crystal	space group	method	result
Fr3RbF4	Cmmm	r²SCAN	Rb–F nearest-neighbor distance 2.91 Å; Fr–F nearest-neighbor distance 3.02 Å
K3NbO(AsO4)2	Pnma	r²SCAN	As–O nearest-neighbor distance 1.64 Å; Nb–O nearest-neighbor distance 1.74 Å; K–O nearest-neighbor distance 2.53 Å
K2PdP2S6	Pnma	r2SCAN+rVV10	P–S nearest-neighbor distance 1.97 Å; Pd–S nearest-neighbor distance 2.35 Å; K–S nearest-neighbor distance 3.26 Å
La5PS4	I4/mmm	r2SCAN+rVV10	La–S nearest-neighbor distance 2.93 Å; La–P nearest-neighbor distance 2.95 Å
Nb6ZnSn	Cmmm	r²SCAN	Nb–Zn nearest-neighbor distance 2.79 Å; nearest-neighbour Nb–Nb distance 2.81 Å; Nb–Sn nearest-neighbor distance 2.86 Å
MgAg4Bi	F-43m	r²SCAN	nearest-neighbour Ag–Ag distance 2.77 Å; Ag–Bi nearest-neighbor distance 3.27 Å; Mg–Ag nearest-neighbor distance 3.27 Å
La2Rh3IrP4	P-4m2	r²SCAN	Rh–P nearest-neighbor distance 2.35 Å; Ir–P nearest-neighbor distance 2.48 Å; La–P nearest-neighbor distance 3.13 Å
Ba3Pt4Bi4	Immm	r2SCAN+rVV10	nearest-neighbour Pt–Pt distance 2.67 Å; Pt–Bi nearest-neighbor distance 2.72 Å; Ba–Pt nearest-neighbor distance 3.49 Å; Ba–Bi nearest-neighbor distance 3.56 Å